At the r²SCAN+rVV10 level, TiRh3Zn2 [P-3m1] shows an incompressibility of 214 GPa.